DFT results

With PBEsol on r2SCAN geometries, we obtain for dissolved Ir in nickel disilicide [Fm-3m] (chemical potentials bounded by the elemental phases or spontaneous vacancy formation, competing compounds not considered) (remark: not checked against measurements) an equilibrium activation energy of diffusion as an interstitial, from its most stable site (Ni-rich) of 4.56 eV and an equilibrium activation energy of diffusion as an interstitial, from its most stable site (Si-rich) of 5.26 eV. Calculations on dissolved Fe in MoSi2 [I4/mmm] (rich limits set by the pure elements or spontaneous vacancies, ignoring other compounds) with r2SCAN (remark: not checked against measurements; may not be converged with the cell's size; this route is in doubt) yield an equilibrium activation energy of diffusion as an interstitial, from its most stable site (Mo-rich) of 5.30 eV and an equilibrium activation energy of diffusion as an interstitial, from its most stable site (Si-rich) of 6.12 eV. Calculations on dissolved Li in zirconium disilicide [Cmcm] (chemical potentials bounded by the elemental phases or spontaneous vacancy formation, competing compounds not considered) with r2SCAN (remark: not checked against measurements) yield an equilibrium activation energy of diffusion as an interstitial, from its most stable site (Zr-rich) of 3.40 eV and an equilibrium activation energy of diffusion as an interstitial, from its most stable site (Si-rich) of 2.61 eV. With r2SCAN, we obtain for dissolved Sb in zirconium nitride [Fm-3m] (chemical potentials bounded by the elemental phases or spontaneous vacancy formation, competing compounds not considered) (remark: not checked against measurements) an equilibrium activation energy of diffusion as an interstitial, from its most stable site (Zr-rich) of 9.09 eV and an equilibrium activation energy of diffusion as an interstitial, from its most stable site (N-rich) of 10.42 eV. Calculations on dissolved Fe in hafnium [P63/mmc] with optB86b-vdW on r2SCAN geometries (remark: the same calculation in r2SCAN missed its lab check) yield an equilibrium activation energy of diffusion as an interstitial, from its most stable site of 0.59 eV. With r2SCAN, we obtain for dissolved Zn in titanium [P63/mmc] (remark: this method missed its lab check) an equilibrium activation energy of diffusion as an interstitial, from its most stable site of 2.74 eV. With RPBE on r2SCAN geometries, we obtain for dissolved Re in palladium silicide [P-62m] (chemical potentials bounded by the elemental phases or spontaneous vacancy formation, competing compounds not considered) (remark: not checked against measurements; this route is in doubt) an equilibrium activation energy of diffusion as an interstitial, from its most stable site (Pd-rich) of 2.72 eV and an equilibrium activation energy of diffusion as an interstitial, from its most stable site (Si-rich) of 3.64 eV. With r2SCAN, we obtain for dissolved La in Ta4N5 [I4/m] (rich limits set by the pure elements or spontaneous vacancies, ignoring other compounds) (remark: not checked against measurements; this route is in doubt) an equilibrium activation energy of diffusion as an interstitial, from its most stable site (Ta-rich) of 5.25 eV and an equilibrium activation energy of diffusion as an interstitial, from its most stable site (N-rich) of 7.21 eV. Calculations on dissolved Pt in zirconium diboride [P6/mmm] (chemical potentials bounded by the elemental phases or spontaneous vacancy formation, competing compounds not considered) with optB86b-vdW on r2SCAN geometries (remark: not checked against measurements; may not be converged with the cell's size; this route is in doubt) yield an equilibrium activation energy of diffusion as an interstitial, from its most stable site (Zr-rich) of 9.43 eV and an equilibrium activation energy of diffusion as an interstitial, from its most stable site (B-rich) of 9.20 eV. Calculations on dissolved Ag in ruthenium monosilicide [Pm-3m] (chemical potentials bounded by the elemental phases or spontaneous vacancy formation, competing compounds not considered) with RPBE on r2SCAN geometries (remark: not checked against measurements; this route is in doubt) yield an equilibrium activation energy of diffusion as an interstitial, from its most stable site (Ru-rich) of 7.37 eV and an equilibrium activation energy of diffusion as an interstitial, from its most stable site (Si-rich) of 6.90 eV.